HSE06 hybrid DFT gives TiRhAl$_5$ (No. 123) a density of states within about 0.4 eV of the Fermi level of 0.284 states/eV per atom.
WC predicts that a neutral Pd vacancy defect in Cs$_2$PdHgBr$_6$ (No. 139) (calculated in a cell of 40 atoms) has a net spin moment of the cell of 2 μB and a largest spin moment on one atom of 0.432 μB.
DFT (PBEsol) predicts that the (11-20) surface of Pt2AgB (R3m) (7.6 Å film) has a density of states within about 0.2 eV of the Fermi level of 0.408 states/eV per atom.
SCAN+rVV10 gives a neutral Mg antisite on the La site in double perovskite MgLa$_2$GeO$_6$ (vs. pure elements, 30 atoms/cell) (remark: doubtful: it includes the strain energy of another functional's geometry) a formation energy of 6.06 eV.
rVV10 gives a 2D slab of gamma-PdCl$_2$ (No. 14) (1 layer thick) an electron affinity of 5.69 eV.
r2SCAN meta-GGA predicts that CdGaSbTe (R3m) has a calculated smallest direct gap of 0.241 eV.
r2SCAN+D3(BJ) gives TaMoSe$_3$Te (No. 8) a lattice constant a of 13.42 Å, a lattice constant b of 3.437 Å, a lattice constant c of 11.85 Å, a density of 7.823 g/cm³, a mean distance to the nearest neighbour of 2.578 Å and a β of the conventional cell of 94.88 °.
DFT (PBEsol) gives V$_2$MoB$_4$(100) (No. 71) (film 7.5 angstroms in thickness) a work function of 4.74 eV.
HSE12s predicts that Mg$_6$Y$_2$Zr(10$\bar{1}$0) (No. 191) (film 7.7 angstroms in thickness) has a work function of 3.76 eV.
DFT (PBEsol) predicts that Se substituting for Cl in AcSCl (No. 216) (substitution level 1/16) has a calculated widest gap near the Fermi level of 2.955 eV and a calculated gap between filled and empty levels of 0.000 eV.
MEAM (force field) predicts that Co(0001) (No. 191) (film 10.4 angstroms in thickness) has a surface energy of 1.88 J/m2. In experiments on Co (Fm-3m), the mean surface energy is 1.95 J/m² (solid at melting point).
r2SCAN meta-GGA predicts that a neutral Co vacancy defect in TaCo$_4$Cu (No. 216) (calculated in a cell of 24 atoms) has a mean outward shift of the defect site's first shell of neighbours of -0.179 Å and a largest shift of a host atom of 0.244 Å.
r2SCAN+SOC predicts that Pt$_3$Te$_8$(0001) (No. 148) (film 7.2 angstroms in thickness) has a work function of 4.75 eV.
HSEsol gives Ru$_3$Rh (No. 44) a density of states within about 0.2 eV of the Fermi level of 0.698 states/eV per atom and a mean Fermi velocity of 6.387 10⁵ m/s.
PET-OMat-S (machine-learned potential) predicts that BaAg$_5$Zn$_2$(010) (No. 71) (film 3.8 angstroms in thickness) has a surface energy of 0.71 J/m2.
HSE06 hybrid DFT predicts that Ti$_6$Ni$_7$ (No. 166) has a calculated band gap of 0.00 eV.
HSE06 hybrid DFT gives Fe substituting for Si in chalcopyrite CdSiP$_2$ (substitution level 1/8) a lattice constant a of 5.676 Å, a lattice constant c of 10.47 Å, a mean distance from the doped site to its 4 nearest neighbours of 2.167 Å and a change in volume per atom of -0.735 %.
DFT-LDA predicts that RhNi$_3$ (No. 221) has a magnetic moment of 0.46 μB/atom.
r2SCAN meta-GGA predicts that YPdZn (No. 157) has a density of states within about 0.4 eV of the Fermi level of 0.623 states/eV per atom.
r2SCAN meta-GGA gives a neutral Pd antisite on the Mg site in Mg$_2$Pd$_5$Au$_5$ (No. 12) (calculated in a cell of 36 atoms) a density of states within about 0.4 eV of the Fermi level of 0.394 states/eV per atom.
r2SCAN meta-GGA gives Pt$_4$Ni (No. 87) a density of states within about 0.4 eV of the Fermi level of 1.109 states/eV per atom, a spin polarisation near the Fermi level of -29.25 % and a largest spin moment on one atom of 1.068 μB.
r2SCAN meta-GGA gives Ca4Cu3NiSi8 (C2/m) a density of states within about 0.4 eV of the Fermi level of 0.260 states/eV per atom and an energy of mixing from CaNiSi2 and CaCuSi2 in the P63/mmc structure of -5.088 meV/atom.
HSE06 hybrid DFT predicts that the (010) surface of CuBSe2 (Pna21) (3.7 Å film) has a surface energy of 0.20 J/m2.
DFT (PBEsol) gives the (11-20) surface of Ti2Ir3Sn2 (R3m) (6.6 Å film) a surface energy of 1.60 J/m2.